{"compound": "(11-22)-oriented BaAu2 surface", "space_group": "#191", "method": "DFT (r2SCAN)", "work function [eV]": 2.7}
{"compound": "(2 1 0)-oriented rock-salt InAs surface", "method": "DFT (r2SCAN)", "work function [eV]": 4.6, "experiment": "InAs (F-43m): work function 4.55 eV (300 K, photoelectric emission)"}
{"compound": "Sc4Se3S", "space_group": "P-3m1", "system": "(10-10) surface", "method": "DFT (r2SCAN)", "work function [eV]": 3.2}
{"compound": "(1 0 0)-oriented Sn4As3Se surface", "space_group": "#139", "method": "DFT (PBEsol)", "work function [eV]": 4.5}
{"compound": "NaGa2As2", "space_group": "R-3m", "system": "(01-12) surface", "method": "DFT (r2SCAN)", "work function [eV]": 3.5}
{"compound": "(1 5 1)-oriented HfTa8MoGa2 surface", "space_group": "#66", "method": "DFT (r2SCAN)", "work function [eV]": 4.1}
{"compound": "(1 1 0)-oriented Au3Hg surface", "space_group": "#221", "method": "DFT (r2SCAN)", "work function [eV]": 4.8}
{"compound": "(1 1 2)-oriented Pt2HgCd surface", "space_group": "#139", "method": "DFT (r2SCAN)", "work function [eV]": 4.8}
{"compound": "(1 0 0)-oriented orthorhombic perovskite SrNbO3 surface", "method": "DFT (r2SCAN)", "work function [eV]": 2.7}
{"compound": "ScFeCo2", "space_group": "Fm-3m", "system": "(311) surface", "method": "DFT (r2SCAN)", "work function [eV]": 3.4}
{"compound": "(0001)-oriented Sb4Te3 surface", "space_group": "#166", "method": "r²SCAN+D4", "work function [eV]": 4.4}
{"compound": "(1 1 -2)-oriented Ni3Pt7 surface", "space_group": "#12", "method": "DFT (r2SCAN)", "work function [eV]": 5.3}
{"compound": "(0001)-oriented Tc3Ge surface", "space_group": "#194", "method": "DFT (r2SCAN)", "work function [eV]": 4.6}
{"compound": "(1 1 0)-oriented CoCu2Ga2 surface", "space_group": "#139", "method": "DFT (r2SCAN)", "work function [eV]": 4.8}
{"compound": "(22-43)-oriented hexagonal TaSi2 surface", "method": "DFT (r2SCAN)", "work function [eV]": 4.5, "experiment": "TaSi2 (P6222): work function 4.71 eV (298 K)"}
{"compound": "(0001)-oriented LiPtGa surface", "space_group": "#164", "method": "DFT (PBEsol)", "work function [eV]": 3.6}